Computed values

Cs2Te3 in Cmc21, holes
functional: r2SCAN + SOC
remark: The undoped crystal's own electrons and holes change the coefficient by 10 μV/K or more up to 10¹⁸ per cm³ at 600 K and up to 10¹⁹ at 900 K, and the second set's often at heavier doping and lower temperature too. Those values, of which some even have their sign reversed, hang on the gap, and on giving electrons and holes the same relaxation time. r2SCAN usually makes a gap too narrow. HSE06 gives these bands a gap of 1.08 eV
Seebeck coefficient at 600 K (doping 1e+18 per cm³): 525 μV/K
Seebeck coefficient at 600 K (doping 1e+19 per cm³): 535 μV/K
Seebeck coefficient at 600 K (doping 1e+20 per cm³): 339 μV/K
Seebeck coefficient at 600 K (doping 1e+21 per cm³): 138 μV/K